* CdI2-type Br2Fe (P-3m1), freestanding sheet, 1-layer-thick film: r2SCAN+rVV10 density of states within about 0.2 eV of the Fermi level 0.841 states/eV per atom, spin polarisation near the Fermi level -100 %, largest spin moment on one atom 3.580 μB
* BiCdSbSn (R3m): PBEsol density of states within about 0.2 eV of the Fermi level 0.182 states/eV per atom, mean Fermi velocity 5.015 10⁵ m/s
* B1 HfN(001) surface, 13.5 Å thick: PBEsol density of states within about 0.2 eV of the Fermi level 0.267 states/eV per atom
* Au3In(100) surface (Pmmn), 9.4 Å thick: PBE density of states within about 0.2 eV of the Fermi level 0.369 states/eV per atom
* C4Hf2NbTa(110) surface (P4/mmm), 6.8 Å thick: PBE (remark: doubtful) density of states within about 0.2 eV of the Fermi level 0.259 states/eV per atom
* Hf4PtCd (C2/m): PBE density of states within about 0.2 eV of the Fermi level 0.606 states/eV per atom
* AsMn(001) surface (Pnma), 11.9 Å thick: r2SCAN density of states within about 0.2 eV of the Fermi level 0.516 states/eV per atom, spin polarisation near the Fermi level -20.18 %, largest spin moment on one atom 3.532 μB
* AgAl (I41/amd): WC density of states within about 0.2 eV of the Fermi level 0.355 states/eV per atom, mean Fermi velocity 10.33 10⁵ m/s